First-principles data

crystal & symmetry & system & functional & remark & E$_{surf}$ [J m⁻²] \\
\hline
(111)-oriented cubic Mg$_{2}$Ge surface & - & 7.4-Å-thick slab & PW91 & doubtful: it includes the strain energy of another functional's geometry & 0.57 \\
(111)-oriented cubic Ag$_{2}$O surface & - & 8.1-Å-thick slab & PBE+D3(BJ) & doubtful: it includes the strain energy of another functional's geometry & 0.75 \\
MoSiC2 & P63mc & (11-20) surface, 7.8 Å film & PET-OMAD-S (machine-learned potential) & - & 1.97 \\
(100)-oriented Pd$_{4}$S surface & P-42$_{1}$c, no. 114 & 7.7-Å-thick slab & DFT-r2SCAN & doubtful: it includes the strain energy of another functional's geometry & 1.38 \\
(010)-oriented ordered Ta$_{0.5}$Nb$_{0.5}$Al$_{3}$ surface & C2/m, no. 12 & 3.9-Å-thick slab & DFT-r2SCAN & doubtful: it includes the strain energy of another functional's geometry & 2.17 \\
(100)-oriented ordered PdGe$_{0.5}$Si$_{0.5}$ surface & Pmn2$_{1}$, no. 31 & 6.9-Å-thick slab & PET-OMAD-S (machine-learned potential) & - & 1.38 \\
YGa2 & P6/mmm & (11-20) surface, 12.7 Å film & DFT-PBEsol & doubtful: it includes the strain energy of another functional's geometry & 1.44 \\
(111)-oriented NiSi$_{2}$ surface & Fm-3m, no. 225 & 15.6-Å-thick slab & PET-OMat-S (machine-learned potential) & - & 1.11 \\
(100)-oriented ordered NiGe$_{0.5}$Si$_{0.5}$ surface & Pmn2$_{1}$, no. 31 & 6.8-Å-thick slab & DFT-PBE & - & 1.58 \\
(010)-oriented MgCd$_{3}$S$_{2}$Se$_{2}$ surface & Cm, no. 8 & 10.5-Å-thick slab & PET-OMat-S (machine-learned potential) & - & 0.33 \\
(110)-oriented CsCl-type GaCo surface & - & 16.3-Å-thick slab & LDA (VWN) & doubtful: it includes the strain energy of another functional's geometry & 1.92 \\
(001)-oriented SrZrO$_{3}$ surface & Pnma, no. 62 & 8.6-Å-thick slab & DFT-PBE & doubtful: it includes the strain energy of another functional's geometry & 1.19 \\
NaCrSe2 & R-3m & (11-20) surface, 3.7 Å film & PET-OMat-S (machine-learned potential) & - & 0.39 \\
(001)-oriented MoPt2-type VPt$_{2}$ surface & - & 8.4-Å-thick slab & DFT-r2SCAN & doubtful: it includes the strain energy of another functional's geometry & 2.43 \\
O3-NaScO2 & R-3m & (11-20) surface, 9.4 Å film & PET-OMat-S (machine-learned potential) & - & 1.38 \\
Ru & Fm-3m & (311) surface, 4.6 Å film & optB88-vdW & doubtful: it includes the strain energy of another functional's geometry & 3.06 \\